Computed values

[GGA-PBEsol] Sc3AlIn2N6 [C2/m] (remark: doubtful: it includes the strain energy of another functional's geometry): enthalpy of mixing ΔH_mix from the C2/m end members ScInN2 and ScAlN2 = 40.22 meV atom⁻¹